Simulation summary

According to DFT (r2SCAN), P substituting for Al at the coincidence interface of RhAl(110) with O-terminated α-quartz SiO2(0001) (one solute atom per 1.25 nm², matched at 10:6 surface cells, rotated by 0°, SiO2 strained by 0.9% and -1.1%) (remark: not checked against measurements; an idealized interface, with no sites tried inside the SiO2; the partner has distorted; the conductor would break within itself first; the fracture surfaces are metastable; the bare oxygen-rich face may have a lower form) has a substitutional-solute segregation energy to the RhAl fracture surface from bulk RhAl (negative for favorable segregation) of -3.69 eV.